Calculated properties

bixbyite diindium trioxide, phosphorus-for-oxygen substitution, charge state +3, P relaxed off-center, resembling an interstitial–vacancy pair by r2SCAN => phosphorus–indium separation (3rd closest In atom neighbouring P or its initial position) 3.44 Å, k_stretch(P–In) for the 3rd closest In to P among those adjacent to it or to its initial site 0.6 eV/Å², interatomic distance between P and the 4th nearest of the indium atoms neighboring it or its starting position 3.77 Å, k_stretch(P–In) for the 4th closest In to P among those adjacent to it or to its initial site 0.4 eV/Å²